First-principles data

| Crystal | Space group | Case | Method | Remark | log10 of the equilibrium concentration of dissolved Cl in atoms per host atom at 100 °C | log10 of the equilibrium concentration of dissolved Cl in atoms per host atom at 400 °C | log10 of the equilibrium concentration of dissolved Cl in atoms per host atom at 800 °C |
|---|---|---|---|---|---|---|---|
| WC | P-6m2 | interstitial Cl, Cl takes a site of C and pushes that atom out, under 1 bar of Cl2, if no compound forms | RPBE on rescaled r2SCAN geometries | not checked against measurements; the small cell strains the interstitial, raising its energy | -123.7 | -70.6 | -45.9 |